Simulation summary

formula	case	functional	min. nonbonded d(N···S), N in adsorbate, S in surface [angstrom]	maximum change in F–N bond length upon adsorption [angstrom]
NF3 adsorbed on a free monolayer of WS2	coverage 0.72 per nm², intact	r2SCAN+rVV10	3.30	0.001